Simulation summary

Formula & Space group & System & Theory & Remark & Result & measured \\
\hline
GaGeO$_3$ & P2$_1$/c, no. 14 & carriers: electrons & HSE06 with spin-orbit coupling where it matters, at 300 K & - & HSE06 electron DOS mass 2.60 m0 & - \\
Lu$_2$O$_3$(100) (Ia-3)/Sr$_4$P$_2$O(001) (I4/mmm) heterostructure & - & - & r2SCAN+rVV10 with HSE06 band edges & - & band offset VBM(Lu$_2$O$_3$) − VBM(Sr$_4$P$_2$O) -3.67 eV; band offset CBM(Lu$_2$O$_3$) − CBM(Sr$_4$P$_2$O) 0.138 eV & - \\
Fm-3m Ag(111) on C2/c Ta2O5(100) & - & - & r2SCAN+rVV10 & this method failed a lab check: work of separation & work per unit area to separate the interface into two free surfaces 0.647 J/m2 & - \\
Pm-3m ScF3(110) on Pm-3m SrTiO3(100), fit 3 & - & - & r2SCAN+rVV10 with HSE06 band edges & - & band offset VBM(ScF$_3$) − VBM(SrTiO$_3$) -3.19 eV; band offset CBM(ScF$_3$) − CBM(SrTiO$_3$) 2.26 eV & - \\
Ge(111) (Fd-3m)/SrGa$_2$Te$_4$(110) (Cccm), coincidence cell 2 & - & - & r2SCAN+rVV10 & - & work per unit area to separate the interface into two free surfaces 1.26 J/m2; closest atomic contact across the interface 2.47 angstrom; interface dipole (ID) -0.0120 eV & - \\
MgGeAs$_2$(100) (I-42d)/BaTiO$_3$(100) (Amm2) heterostructure & - & - & r2SCAN+rVV10 with HSE06 band edges & - & band offset VBM(MgGeAs$_2$) − VBM(BaTiO$_3$) 2.76 eV; band offset CBM(MgGeAs$_2$) − CBM(BaTiO$_3$) 0.762 eV & - \\
Pnma GdAlO3(001) on Pm-3m BaSnO3(110), fit 2 & - & - & r2SCAN+rVV10 with HSE06 band edges & 4f levels left out & band offset VBM(GdAlO$_3$) − VBM(BaSnO$_3$) -0.0634 eV; band offset CBM(GdAlO$_3$) − CBM(BaSnO$_3$) 4.19 eV & - \\
Mo$_3$B$_2$(110) (P4/mbm)/Si$_2$N$_2$O(010) (Cmc2$_1$) interface & - & - & r2SCAN+rVV10 with HSE06 band edges & this method failed a lab check: a barrier's change between two metals on one substrate & n-type barrier height 3.70 eV; p-type barrier height 2.95 eV & - \\
GaAs$_{0.625}$P$_{0.375}$/Al$_{0.5625}$Ga$_{0.4375}$As$_{0.9375}$P$_{0.0625}$ heterojunction, strained to GaAs$_{0.6875}$P$_{0.3125}$ (001) & - & - & HSE06+SOC & - & band offset CBM(Al$_{0.5625}$Ga$_{0.4375}$As$_{0.9375}$P$_{0.0625}$) − CBM(GaAs$_{0.625}$P$_{0.375}$) -0.0754 eV; band offset VBM(GaAs$_{0.625}$P$_{0.375}$) − VBM(Al$_{0.5625}$Ga$_{0.4375}$As$_{0.9375}$P$_{0.0625}$) 0.157 eV; computed band gap of GaAs$_{0.625}$P$_{0.375}$ 1.78 eV; computed band gap of Al$_{0.5625}$Ga$_{0.4375}$As$_{0.9375}$P$_{0.0625}$ 1.86 eV & - \\
Al$_{0.6875}$Ga$_{0.3125}$P$_{0.625}$Sb$_{0.375}$/GaAs heterojunction, strained to GaAs$_{0.75}$P$_{0.25}$ (001) & - & - & HSE06+SOC & - & band offset CBM(GaAs) − CBM(Al$_{0.6875}$Ga$_{0.3125}$P$_{0.625}$Sb$_{0.375}$) 0.0255 eV; band offset VBM(Al$_{0.6875}$Ga$_{0.3125}$P$_{0.625}$Sb$_{0.375}$) − VBM(GaAs) 0.0925 eV; computed band gap of Al$_{0.6875}$Ga$_{0.3125}$P$_{0.625}$Sb$_{0.375}$ 1.24 eV; computed band gap of GaAs 1.36 eV & - \\
Fm-3m Ag(111) on P63/mmc BN(0001) & - & - & r2SCAN+rVV10 & - & closest atomic contact across the interface 3.36 angstrom; interface dipole (ID) 0.904 eV & - \\
β-Al$_{0.25}$In$_{0.25}$Ga$_{1.5}$O$_3$/β-AlIn$_{0.25}$Ga$_{0.75}$O$_3$ heterojunction, strained to β-Ga$_2$O$_3$ (−201) & - & - & a dielectric-dependent hybrid+SOC & this method failed a lab check: barrier for holes & band offset VBM(β-Al$_{0.25}$In$_{0.25}$Ga$_{1.5}$O$_3$) − VBM(β-AlIn$_{0.25}$Ga$_{0.75}$O$_3$) 0.193 eV & - \\
BaTe(100) (Fm-3m)/CaGe$_2$O$_5$(100) (P-1) heterostructure & - & - & r2SCAN+rVV10 with HSE06 band edges & - & band offset VBM(BaTe) − VBM(CaGe$_2$O$_5$) 3.12 eV; band offset CBM(BaTe) − CBM(CaGe$_2$O$_5$) 0.499 eV & - \\
Hf$_3$Au/amorphous HfO$_2$ interface & - & - & r2SCAN & a learned potential made the glass; this method failed a lab check: effective work function on HfO₂ & effective work function (EWF) 3.48 eV & - \\
CuTe(001) (Pmmn)/KBr(110) (Fm-3m), coincidence cell 3 & - & - & r2SCAN+rVV10 & - & closest atomic contact across the interface 3.55 angstrom; interface dipole (ID) 0.146 eV & - \\
Cu2SiS3 & Cmc21 & - & r2SCAN & - & density 3.99 g/cm^3; decomposition energy ΔE$_d$ (compound minus competing phases) 8 meV/atom; cohesion energy 4.10 eV/atom & density = 3.81 g/cm³ (high-temperature form) \\